* Ra2SiO4 in P-3m1, #164, (01-11) face: r2SCAN meta-GGA surface formation energy 0.49 J/m^2